[ωB97M-V//r²SCAN+rVV10] OH-terminated amorphous HfO2 (6.7 OH nm⁻²), reaction [C5H7O2]* + Hf(OtBu)4 → OtBu* + [C5H7O2]Hf(OtBu)3* (Hf(OtBu)4 = tetrakis(tert-butoxo)hafnium) at a full inhibitor layer of acetylacetone (enol) (bound by Hacac + OH* → C5H7O2* + H2O; 3.3 per nm²), 1.19 nm² periodic slab model (remark: not checked against measurements; a higher saddle may lie on the way; an unconfirmed saddle; crowded by its periodic images; one patch of a glass that a learned potential made): transition-state energy relative to the adsorbed state = 3.28 eV
[r²SCAN] a-InGaZnO4 obtained at a quenching rate of 3 K ps⁻¹, In atom (bonded to 5 O; 3.42 Å from the defect) at an O vacancy (charge +2; the missing O was bonded to 1 In, 1 Ga and 1 Zn; nearest metals Zn at 2.2 Å, Ga at 2.5 Å, In at 2.7 Å, Ga at 3.2 Å and In at 3.4 Å) (remark: such values missed their lab check, which had only other elements; a learned potential made the glass): ¹¹⁵In quadrupolar coupling constant C_Q = -126 MHz, quadrupolar asymmetry parameter ηQ = 0.43
[r²SCAN-D4//ωB97X-D3(BJ)] the gas-phase dissociative ionization e⁻ + GeH2Br2 → GeHBr2 + H⁺ + 2 e⁻ (remark: not checked against measurements): thermodynamic threshold energy at 0 K = 16.78 eV
[RPBE//rev-vdW-DF2] the reaction Ta(NH2)F3* → Ta(HF)(NH)F2* on N-terminated ε-TaN(10-11): forward activation barrier from the adsorbed reactant = 1.80 eV
[HSE06 + transition-state theory with a kT/h prefactor] missing O atom near the interface of amorphous Al2O3 with amorphous InGa3Zn2O8, 0.4 Å into the amorphous Al2O3 from interface 2, total charge +1, reaction: H in the O vacancy → the vacancy + H on a nearby anion (remark: one path at one site in one model; the products have a lower arrangement; not checked against measurements): log10 of the ZPE-corrected reverse rate constant in s⁻¹ at 125 °C = 10.2, log10 of the ZPE-corrected reverse rate constant in s⁻¹ at 400 °C = 11.5
[optB88-vdW//rev-vdW-DF2] TiF4 adsorbed on Si/Ti-terminated Ti5Si3(0001) (remark: the same calculation in rev-vdW-DF2 missed its lab check on binding energies; the program warned about an electronic state): ΔG of adsorption at 200 °C and a pressure of 10 Pa, harmonic adsorbate model = -1.24 eV, ΔG of adsorption at 300 °C and a pressure of 10 Pa, harmonic adsorbate model = -0.98 eV, ΔG of adsorption at 400 °C and a pressure of 10 Pa, harmonic adsorbate model = -0.72 eV
[rev-vdW-DF2//r²SCAN+rVV10] Ge(110) surface with all other surface sites capped by H, reaction PH2C(CH3)3(g) → PHC(CH3)3* + H* (dissociative adsorption) at two bonded surface atoms (bare Ge and bare Ge), 1.36 nm² simulation cell (remark: r2SCAN+rVV10 missed its lab check on barriers): forward reaction barrier from the adsorbed state = 1.02 eV, apparent activation energy (TS relative to the separated reactants) = -0.10 eV, Ea,rev = 0.95 eV
[r²SCAN+rVV10] otherwise H-terminated 4H-SiC(000-1) with bilayer steps, reaction BH3(g) → BH2* + H* (dissociative adsorption) at two neighbouring atoms of a step's edge (bare Si and bare Si), 2.62 nm² simulation cell (remark: this method missed its lab check on barriers; a spin crossing wasn't calculated; no saddle was found): Ea from the start of the path = 0.00 eV
[r²SCAN+rVV10] α-cristobalite SiO2(101) surface with 2.4 trimethylsiloxy groups/nm² and 2.4 OH/nm², etch step (*O)Si(CH3)3 + SF4(g) → (*O)SiF(CH3)2 + CH3(SF3)(g) (SF4 replacing CH3), in-plane supercell area: 1.63 nm2: zero-point energy contribution to the activation energy from the adsorbed state = -0.02 eV, zero-point correction to the apparent activation barrier, measured from the separated reactants = 0.01 eV, ZPE correction to E_ads before reaction = 0.03 eV, zero-point energy correction to the reaction energy, from separated reactants to separated products = 0.02 eV
[PBEsol on HSE06 geometries] β-Si3N4, V(N)-Ti(Si) pair, charge -3, spin 1, on the N site with 3 Si at a mean 1.74 Å, about Cs symmetry, nucleus: Si with 4 N at 1.65 to 1.76 Å, 3.31 Å from the atom with the most spin, mean of 2 alike (remark: the ground state is unsure; the isotropic part lacks core polarization): ²⁹Si isotropic hf coupling (Axx + Ayy + Azz)/3 = -27.2 MHz, ²⁹Si anisotropic hyperfine parameter b (with A∥ = a + 2b) = -1.01 MHz
[TASK] missing O atom near the interface of amorphous Al2O3 with amorphous InGaZnO4, a-InGaZnO4 side of interface 1, d = 6.4 Å (remark: one site in one model; the glass itself may hold the carrier; the defect moves or rebonds away from this site; a lower structure may be missing; the same calculation in HSE06 missed its lab check): trap energy ET − EV for the +2/0 transition, with respect to the a-InGaZnO4 valence band = 2.47 eV
[one-shot HSE06 on r²SCAN+rVV10 orbitals and geometries] m-Hf0.5Zr0.5O2 (001) slab in vacuum (P21/c, 6 cation layers), interleaved Hf and Zr planes, top and bottom surfaces each with 2 HCl adsorbed per 27 Å² cell (remark: not checked against measurements; sensitive to the arrangement of H; the k-mesh can miss a band edge): ionisation potential referenced to the higher of the two faces' vacuum levels = 8.81 eV, ionization energy of the surface with the lower vacuum level = 8.64 eV, E_vac − E_CBM at the surface with the higher vacuum level = 4.21 eV, electron affinity of the surface with the lower vacuum level = 4.05 eV, calculated band gap (counting any surface states) = 4.60 eV
[r²SCAN-D4//ωB97X-D3(BJ)] gaseous WF4(NH2)⁻, triplet, anion of: amidotetrafluorotungsten (remark: the singlet is spin-contaminated, so the true gap is probably about twice this): singlet–triplet electronic energy gap (ES − ET) = 0.28 eV
[rev-vdW-DF2//r²SCAN+rVV10] Ru(0001)-(2×2)-O (0.25 ML, hcp sites) after adsorption of 11.9 Cl/nm², removal of one surface atom as RuCl(g), in-plane supercell area: 1.01 nm2 (remark: not checked against measurements; a rebuilt layer, which a real surface needn't reach; an upper bound): energy required for removal at the least strongly held site found, any ligands being taken from the surface = 5.55 eV
[HSE] V_O with 2 added H near the a-Al2O3/a-InGaZn4O7 interface, a-Al2O3 side of interface 1, d = 5.2 Å (remark: one site in one model; one charge is only metastable; includes a wider rearrangement of the stack; this method missed its lab check): trap energy ET − EV for the +2/+1 transition, with respect to the a-InGaZn4O7 valence band = 6.37 eV, trap energy ET − EV for the +2/0 transition, with respect to the a-InGaZn4O7 valence band = 3.42 eV
[scalar-relativistic ωB97M-V] an isolated pair of neutral Zn and Ga atoms, lowest electronic state found, relative to the separate atoms (remark: not checked against measurements): interatomic potential at 2 Å = 1.171 eV, interatomic potential at 2.2 Å = 0.293 eV, interatomic potential at 2.4 Å = -0.074 eV
[ωB97X-D3(BJ)] gaseous RuBr2⁻, quartet, anion of: ruthenium dibromide: harmonic wavenumber of normal mode 1 of 4 in order of increasing frequency = 56 cm-1, harmonic wavenumber of normal mode 2 of 4 in order of increasing frequency = 57 cm-1, harmonic wavenumber of normal mode 3 of 4 in order of increasing frequency = 182 cm-1, harmonic wavenumber of normal mode 4 of 4 in order of increasing frequency = 272 cm-1
[HSE06-D3(BJ)//r²SCAN+rVV10] hydrogen-terminated silicon (110) with one Si-H bond per top-layer atom, etch step (*Si)(*SiH)2SiH + HBr(g) → (*Si)(*SiH)2SiBr + H2(g) (HBr replacing H), lateral cell size: 1.25 nm² (remark: not checked against measurements; includes a rearrangement after desorption): energy required to desorb the volatile reaction product = -0.70 eV
[RPBE at r²SCAN's lattice] MgO, H(i)-H(i) pair, charge 0, C3v symmetry, local vibrational mode: the 3rd highest of 4, mainly a rattling of the whole H2 molecule, 2-fold degenerate (remark: the structure may be metastable in r2SCAN; the structure changed as it relaxed): ω_harm (78-site cell, 1 k-point) = 1139 cm-1
[detailed balance with unit sticking on rev-vdW-DF2] SiF3CH3 adsorbed on Si-terminated PtSi(011) (axes b < a < c) (remark: this method missed its lab check on binding energies): log10 k_des(200 °C) in s⁻¹ = 12.9, log10 k_des(300 °C) in s⁻¹ = 13.2, log10 k_des(400 °C) in s⁻¹ = 13.4
[r²SCAN] interstitial H in amorphous In-Ga-O with an In/Ga atomic ratio of 1/5, charge: -1, H–Ga bond: 1.52 Å, nearest O to H: 2.44 Å (remark: a learned potential made the glass; this method's wavenumbers just missed their lab check): highest harmonic wavenumber of H = 2084 cm-1, net Bader charge of H = -0.36 e
[PBE0-D3(BJ)] gas-phase reaction [Zr(NCO)4]2 → 2 Zr(NCO)4 (remark: not checked against measurements): dissociation enthalpy (T = 298 K) = 91.7 kJ mol⁻¹, entropy change of the reaction at 298 K and 1 bar = 176 J/(mol K)
[RPBE on r²SCAN+rVV10 geometries] single W atom on freestanding InSe monolayer with one Se vacancy in the top Se layer (remark: not checked against measurements; may not be converged; the highest hop lies on one face, not in the crossing; assumes that the spin changes freely; leaving the opening costs more): Eb for penetration through the sheet, from the most stable site = 2.78 eV
[one-shot HSE06 on r²SCAN+rVV10 orbitals and geometries] m-ZrO2 (001) slab in vacuum (P21/c, 4 cation layers), zero adsorbate coverage (remark: not checked against measurements): surface energy σ (mean of both faces) = 1.45 J/m², ΔE vs. bulk monoclinic (P21/c) = 607.2 meV per cation
[HSE06 on r²SCAN geometries] non-crystalline In–Ga–Zn oxide with [In]:[Ga]:[Zn] = 3:1:2, O atom (bonded to 2 In and 1 Zn; to 2 In and 2 Zn without the defect; 2.88 Å from the defect) at an O vacancy holding two H (charge 0; as two H on metals; the missing O was bonded to 2 In and 1 Ga; nearest metals In at 1.8 Å, Ga at 2.1 Å, In at 2.4 Å, Ga at 3.1 Å and Zn at 3.4 Å) (remark: such values missed their lab check; a learned potential made the glass; includes a lasting rearrangement of the glass; the sign means little, as η is near 1): ¹⁷O quadrupolar coupling constant C_Q = 5.26 MHz
[ωB97M-V//ωB97X-D3(BJ)] vapor-phase Y(SiH3)Cl2 splitting into neutral YCl2 and SiH3 fragments (remark: not checked against measurements): BDE(0 K) = 2.51 eV
[a mean-field microkinetic model on optB88-vdW//rev-vdW-DF2 (worse than guessing on published processes)] thermal ALD of IrSi on Si-terminated IrSi(011) (axes b < a < c) from Ir(acac)3, then SiH4, then H2, doses: 10 Pa for 2 s then 100 Pa for 10 s then 100 Pa for 10 s, with 5 s purges, acac: acetylacetonate (remark: this model missed its lab check; growth from the precursor alone may be false; the model has no sink for the precursor's carbon, so any that stays limits growth; self-limited growth, off the film's composition): net Ir GPC at 300 °C = 1.8 atoms/nm², net Si GPC at 300 °C = 2.9 atoms/nm²
[ωB97M-V//ωB97X-D3(BJ)] gaseous Zr(MeCp)2Me(OMe), name: methoxo(methyl)bis(methylcyclopentadienyl)zirconium: C 2p weight in the hole orbital created by vertical ionization = 77 %, O 2p weight in the hole orbital created by vertical ionization = 12 %, H 1s weight in the hole orbital created by vertical ionization = 5 %, Zr 4d weight in the hole orbital created by vertical ionization = 4 %, r_rms of the orbital vacated on vertical ionisation = 2.6 Å
[a collision-limit estimate on r²SCAN-D4//PBE0-D3(BJ) with Lindemann falloff] gas-phase reaction MoO2Br → MoOBr + O (remark: not checked against measurements): upper bound on the rate constant as log10(k/s⁻¹), 300 °C, 100 Pa N2 = -43.0
[ωB97M-V//r²SCAN+rVV10] fluorinated anatase TiO2(101), with 10.3 F per nm², reaction Ti* + F* + Al(CH3)3(g) → Ti(CH3)* + AlF(CH3)2(g) at a top Ti atom (originally bonded to 4 O and 2 F), 1.16 nm² cell (remark: not checked against measurements; a state may be metastable): ligand-uptake reaction energy = -0.32 eV
[ωB97X-D3(BJ)] gaseous AlMe3(NH3)⁺, doublet, cation of: amminetrimethylaluminium: maximum bond angle θ(C-Al-N) = 107 degrees
[DFT-LDA] polar orthorhombic (Pca21) HfO2 with Y on 6.25% of the cation sites and compensating vacancies on 1.56% of the O sites, (001) film at 0% biaxial strain, one quasi-random Hf30Y2O63 cell (remark: not checked against measurements): εr^S (static, mean) = 21.2, ε⊥ (static, normal to the film plane, fixed strain) = 21.7, average high-frequency dielectric constant ε∞ = 5.09, κ along the long axis a (static, fixed strain) = 18.9, static dielectric tensor component ε22 at constant strain = 22.9, static k value along the polar c axis at fixed strain = 21.7